Calculated properties

Formula & Symmetry & Case & Theory & Remark & Result \\
\hline
Ni$_{3}$Se$_{4}$O$_{2}$ & R3 & - & r2SCAN+rVV10 & doubtful: the cell and its end members may not have kept one structure & E$_{mix}$ (ref. NiO$_{2}$ and NiSe$_{2}$, both P$\bar{3}$m1) 256.8 meV per atom \\
Si3GeSn2 & I-4m2 & +2% biaxial strain in the (001) plane & GFN1-xTB (tight binding) & - & volume per atom 26.1 Å³/atom \\
Mg$_{2}$Sc$_{6}$O & Fm$\bar{3}$m & - & MACE-MPA-0 (machine-learned potential) & - & lowest q = 0 optical phonon frequency ν$_{opt}$ (minus sign if imaginary) 73.75 1/cm \\
Ga$_{2}$IBr & C2/m & - & optPBE-vdW & - & theoretical E$_{g}$ (direct) 0.294 eV \\
CsTaOBr2Cl2 & C2 & - & r2SCAN+D3(BJ)-ATM & - & highest Γ-point phonon frequency of the simulation cell 617.8 1/cm \\
YZr$_{3}$ & P6$_{3}$/mmc & - & GGA-PBEsol & - & density of states N(E) averaged over approximately E$_{F}$ ± 0.2 eV 0.925 states/eV per atom \\
Sc$_{3}$FeO & Pm$\bar{3}$m & -1.5% biaxial strain in the (111) plane, other dimensions held & r2SCAN+rVV10 & - & density of states N(E) averaged over approximately E$_{F}$ ± 0.2 eV 0.913 states/eV per atom; spin polarization around the Fermi energy 40.33 %; maximum site-projected spin moment 2.801 Bohr magnetons; ΔE vs. the undeformed cell 6.030 meV per atom; average in-plane stress (tensile positive) -4.168 GPa \\
Bi$_{4}$As$_{2}$Se$_{3}$ & P$\bar{3}$m1 & - & PET-MAD-S 1.6+D3(BJ) (machine-learned potential) & - & volume per atom 27.8 Å³/atom \\
SrPt2SiAl & I-4m2 & on the lattice of SrPt2GaAl & HSE & - & theoretical E$_{g}$ 0.00 eV \\
VS2 & P63/mmc & on the lattice of NbS2 & rVV10 & - & lowest q = 0 optical phonon frequency ν$_{opt}$ (minus sign if imaginary) -101.0 1/cm \\
SrCa$_{3}$Hg$_{2}$Ge$_{2}$ & P$\bar{4}$m2 & - & MS-B86bl & - & E$_{mix}$ (ref. Sr$_{2}$HgGe and Ca$_{2}$HgGe, both Fm$\bar{3}$m) 9.292 meV per atom \\
GeSc4STe6 & P-3m1 & - & r2SCAN+rVV10 & - & formation enthalpy -1.24 eV/atom \\
MgZnSi2As4 & Pc & - & r²SCAN & - & formation enthalpy -0.34 eV/atom \\
ScInSe$_{2}$ & P6$_{3}$/mmc & - & r²SCAN & - & formation enthalpy -1.37 eV/atom \\
InCdGaF6 & P312 & - & PET-MAD-S 1.6 (machine-learned potential) & - & compression modulus 36 GPa \\
ScCdInO$_{4}$ & R3m & - & SCAN0 & - & theoretical E$_{g}$ 3.66 eV \\